Calculated properties

Ca₂Zn₅Al₃ intermetallic [Ibam] by DFT (r2SCAN) => absorption of a small sphere in water (400 to 700 nm) 18 μm²/μm³, absorption of a small sphere in water (700 to 1350 nm) 5.3 μm²/μm³
trigonal K₃NaCr₂O₈ by DFT (r2SCAN) => field gradient Vzz (Na) -0.61 ×10²¹ V/m², field gradient's asymmetry (Na) 0.00, quadrupole coupling size (Na) 1.53 MHz, highest NQR line (Na) 0.765 MHz, field gradient Vzz (Cr) -1.68 ×10²¹ V/m², field gradient's asymmetry (Cr) 0.00
C₁₇H₁₁N₂O₄Re [P-1] by r2SCAN+rVV10 => electrons per atom (filled shells, C 2p) 2.6, band centre from the valence band top (filled shells, C 2p) -5.62 eV, electrons per atom (filled shells, O 2p) 4.5, band centre from the valence band top (filled shells, O 2p) -5.79 eV
Ca₂Ag₂Ga₃ intermetallic [C2/m] by DFT (r2SCAN) => absorption of a small sphere in water (400 to 700 nm) 19 μm²/μm³, absorption of a small sphere in water (700 to 1350 nm) 4.9 μm²/μm³
Pd₁₂Zn₃In intermetallic [P4/mmm] by DFT (r2SCAN) => energy of formation -0.35 eV per atom
monoclinic Na₃VF₆ by hybrid DFT (HSE06) => calculated least direct gap 3.72 eV
BaSr₃Pd₂ intermetallic [C2/m] by r2SCAN+rVV10 => states at the Fermi level 0.43 per eV per atom
lanthanum yttrium copper sulfide La₂YCuS₅ [Pnma] by DFT (r2SCAN) => electron mass (along b) 0.51 m_e, electron mass (along c) 0.74 m_e, electron mass (along a) 1.2 m_e
yttrium ruthenium aluminum germanide Y₃RuAl₃Ge₂ [P-62m] by DFT (r2SCAN) => resistivity times mean free path along worst axis 78.2 ×10⁻¹⁶ Ω m²
C₂₆H₂₀N₄O₁₈Tb₂ [P-1] by r2SCAN+rVV10 => elastic constant (C11) 37.4 GPa, elastic constant (C12) 15.1 GPa, elastic constant (C13) 20.3 GPa, elastic constant (C22) 67.2 GPa, elastic constant (C23) 15.5 GPa, elastic constant (C33) 27.5 GPa
Ba₂AuIn₃ intermetallic [Cm] by DFT (r2SCAN) => resistivity times mean free path along worst axis 38.8 ×10⁻¹⁶ Ω m², spin polarisation of current 8 %
NaAuSe2 [P21/c] by r2SCAN shifted to the HSE06 gap => refractive index at 589 nm (along b) 3.33, refractive index at 589 nm (at 43° from a) 3.38, refractive index at 589 nm (at 28° from c) 4.12
C₁₆H₆F₁₀N₂ [P-1] by r2SCAN+rVV10 => mean electron mass 11.00 electron masses
calcium gallium telluride CaGa₂Te₄ [Cccm] by hybrid DFT (HSE06) => calculated least direct gap 1.18 eV, calculated band gap with spin-orbit coupling 0.79 eV, calculated least direct gap with spin-orbit coupling 1.12 eV
Rb₆Br₅F [C2/m] by r2SCAN+rVV10 => energy above hull 43 meV/atom, cohesive energy 3.20 eV/atom, density 3.52 g/cm³
CuAu14Ga [Amm2] by DFT (r2SCAN) => mean Bader charge (Cu) 0.38 e, mean Bader charge (Au) -0.08 e, mean Bader charge (Ga) 0.72 e